DFT results

When Si substituting for Sc at the coincidence interface of Al3Sc(111) with two sheets of graphene (one solute per 0.87 nm² of interface, 3:16 surface-cell match, rotation angle 30°, graphene under 1.8% and 1.8% in-plane strain) is calculated with r2SCAN+rVV10 (remark: not checked against measurements; an idealized interface, with no sites tried inside the graphene), the free-surface segregation energy from a substitutional site in bulk Al3Sc (negative if bound) (solute on the Al3Sc fracture surface) is -1.56 eV. When Cl substituting for Sc at the coincidence interface of Al3Sc(111) with Ru(0001) (one solute atom per 0.87 nm², matched at 3:13 surface cells, rotated by 16.1°, Ru strained by 2.7% and 2.7%) is calculated with DFT-r2SCAN (remark: not checked against measurements; an idealized interface, with no sites tried inside the Ru; the conductor would break within itself first), the free-surface segregation energy from a substitutional site in bulk Al3Sc (negative if bound) (solute on the Ru fracture surface) is -3.33 eV. We ran DFT-r2SCAN on substitutional Cl on the Al site at the Al3Sc(111)/Ti(0001) coincidence interface (Γ = 1/0.87 atoms/nm², 1:4 interface supercell, twisted by 0°, Ti lattice strained -1.6% and -1.6%) (remark: not checked against measurements; an idealized interface, with no sites tried inside the Ti; the conductor would break within itself first) and found that its free-surface segregation energy from a substitutional site in bulk Al3Sc (negative if bound) (solute on the Ti fracture surface) is -4.06 eV. When Al-site S at the commensurate Al3Sc(111)/TiN(111) heterointerface, Ti-terminated on the TiN side (interfacial solute density of one atom per 0.87 nm², 1:4 surface cells in coincidence at 0°, TiN side strained by -3.4% and -3.4%) is calculated with DFT-r2SCAN (remark: not checked against measurements; an idealized interface, with no sites tried inside the TiN; the conductor would break within itself first), the free-surface segregation energy from a substitutional site in bulk Al3Sc (negative if bound) (solute on the TiN fracture surface) is -3.11 eV. We ran DFT-r2SCAN on S substituting for Sc at the coincidence interface of Al3Sc(111) with N-terminated WC-type TaN(0001) (one solute atom per 0.87 nm², matched at 1:4 surface cells, rotated by 0°, TaN strained by -1.6% and -1.6%) (remark: not checked against measurements; an idealized interface, with no sites tried inside the TaN; the conductor would break within itself first; the fracture surfaces are metastable) and found that its free-surface segregation energy from a substitutional site in bulk Al3Sc (negative if bound) (solute on the Al3Sc fracture surface) is -2.14 eV. We ran DFT-r2SCAN on Cu substituting for Sc at the coincidence interface of Al3Sc(111) with O-terminated α-quartz SiO2(0001) (one solute atom per 0.87 nm², matched at 3:4 surface cells, rotated by 30°, SiO2 strained by 1.7% and 1.7%) (remark: not checked against measurements; an idealized interface, with no sites tried inside the SiO2; the partner has distorted; a lower structure may exist; the conductor would break within itself first; the fracture surfaces are metastable; the bare oxygen-rich face may have a lower form) and found that its free-surface segregation energy from a substitutional site in bulk Al3Sc (negative if bound) (solute on the Al3Sc fracture surface) is -1.81 eV.